Compound  Functional  Remark  Result
ZnTe, doped with 10^16.75 cm⁻³ As, grown at 750 °C with anion share 0.55  VASP (PBEsol with hybrid band edges)  -  log₁₀ of the valence-band hole concentration in cm⁻³ 16.81; thermal ionisation energy of the acceptor 0.0495 eV; log10 of the compensating charge concentration in cm⁻³ 12.21; solute supersaturation Δμ -0.686 eV
GaAs:Be (N_Be = 10^17 cm⁻³, T_growth = 1000 °C, anion share = 0.6)  VASP (PBEsol with hybrid band edges)  -  log₁₀ of the valence-band hole concentration in cm⁻³ 16.96; thermal ionisation energy of the acceptor 0.0202 eV; solute supersaturation Δμ -1.65 eV
GaSb incorporating 14% AlSb and 10^19.8 zinc atoms per cm³, grown at 700 °C with anion share 0.9 under a hydrogen pressure of 10^−1 bar and subsequently heat-treated at 400 °C  Ours   (r²SCAN)  -  log₁₀ of the valence-band hole concentration in cm⁻³ 19.80; log₁₀ of the solute saturation concentration in cm⁻³ 20.80; solute supersaturation Δμ -0.639 eV
SnSe containing 10^16 Ag atoms/cm³, grown at 320 °C and anion richness 1 (0 = anion-poor, 1 = anion-rich)  Ours   (r²SCAN)  -  log₁₀ of the valence-band hole concentration in cm⁻³ 19.44; log₁₀ of the solute saturation concentration in cm⁻³ 19.13; solute supersaturation Δμ -0.379 eV
silicon containing 10^19.6 gallium atoms per cm³ and grown at 1200 °C  Ours   (r²SCAN)  -  log₁₀ of the valence-band hole concentration in cm⁻³ 19.60; log₁₀ of the solute saturation concentration in cm⁻³ 20.51; solute supersaturation Δμ -0.433 eV
(Zn, Ag)-codoped CuI (10^16.4 and 10^18.4 cm⁻³, respectively) grown at 200 °C with anion share 1 under a hydrogen partial pressure of 10^−3 bar and post-annealed at 200 °C  VASP (PBEsol with hybrid band edges)  hydrogen from H2 or its compound with the anion, whichever gives it the lower chemical potential  log₁₀ of the valence-band hole concentration in cm⁻³ 19.03; log10 of the compensating charge concentration in cm⁻³ 16.1; solute supersaturation Δμ -0.260 eV
WS2:Nb (N_Nb = 10^18 cm⁻³, T_growth = 1100 °C, anion share = 0.65)  Ours   (r²SCAN)  -  log₁₀ of the valence-band hole concentration in cm⁻³ 17.55; thermal ionisation energy of the acceptor 0.110 eV; log₁₀ of the solute saturation concentration in cm⁻³ 20.78; solute supersaturation Δμ -1.38 eV
4H polytype of SiC containing 10^19.5 Al dopant atoms/cm³ after growth at 1800 °C with anion share 0.7  HSE06 defect energies in mass action  -  log₁₀ of the valence-band hole concentration in cm⁻³ 18.31; log₁₀ of the solute saturation concentration in cm⁻³ 19.75; solute supersaturation Δμ -0.186 eV
crystal of GaAs with zinc doping of 10^19.91 per cm³, thermally annealed at 350 °C following 900 °C growth at anion share 0.6 under hydrogen at 10^−3 bar  HSE (33% exact exchange) defect energies in mass action  -  log₁₀ of the valence-band hole concentration in cm⁻³ 19.91; log10 of the compensating charge concentration in cm⁻³ 17; solute supersaturation Δμ -0.126 eV
CdTe with 50% ZnTe, doped with 10^17.25 cm⁻³ Li, grown at 1000 °C with anion share 1  Ours   (r²SCAN)  -  log₁₀ of the valence-band hole concentration in cm⁻³ 19.30; thermal ionisation energy of the acceptor 0.0472 eV; log10 of the compensating charge concentration in cm⁻³ 15.61; solute supersaturation Δμ -1.16 eV
CuAlO2 doped to 10^20.1 cm⁻³ with magnesium, grown at 500 °C in 10^−2 bar of hydrogen with anion and copper shares of 1 and 0.5 respectively, and subsequently annealed at 500 °C  Ours   (r²SCAN)  hydrogen from H2 or its compound with the anion, whichever gives it the lower chemical potential  log₁₀ of the valence-band hole concentration in cm⁻³ 17.74; log₁₀ of the solute saturation concentration in cm⁻³ 21.16; solute supersaturation Δμ -0.349 eV
BAs:Be (N_Be = 10^19.43 cm⁻³, T_growth = 900 °C, anion share = 0.25)  Ours   (r²SCAN)  -  log₁₀ of the valence-band hole concentration in cm⁻³ 19.43; thermal ionisation energy of the acceptor 0.0464 eV; solute supersaturation Δμ -0.0452 eV
GaP incorporating 25% GaAs and 10^17.25 beryllium atoms per cm³, grown at 600 °C with anion share 0.4 under a hydrogen pressure of 10^−1 bar and subsequently heat-treated at 475 °C  VASP (PBEsol with hybrid band edges)  -  log₁₀ of the valence-band hole concentration in cm⁻³ 17.22; thermal ionisation energy of the acceptor 0.0345 eV; log10 of the compensating charge concentration in cm⁻³ 12.08; solute supersaturation Δμ -0.516 eV
ZnSe, doped with 10^17.7 cm⁻³ Li, grown at 1000 °C with anion share 0.95  HSE (33% exact exchange) defect energies in mass action  -  log₁₀ of the valence-band hole concentration in cm⁻³ 17.49; log10 of the compensating charge concentration in cm⁻³ 16.24
AlAs–GaAs alloy (45% GaAs) doped with Be to 10^18.5 cm⁻³ and grown at 800 °C at anion share 0.5  VASP (PBEsol)  -  log₁₀ of the valence-band hole concentration in cm⁻³ 18.35; log₁₀ of the solute saturation concentration in cm⁻³ 20.22; solute supersaturation Δμ -0.659 eV
WS2–MoS2 alloy (5% MoS2) doped with Nb to 10^20.46 cm⁻³ and grown at 960 °C at anion share 0.85  Ours   (r²SCAN)  -  log₁₀ of the valence-band hole concentration in cm⁻³ 20.46; solute supersaturation Δμ -0.229 eV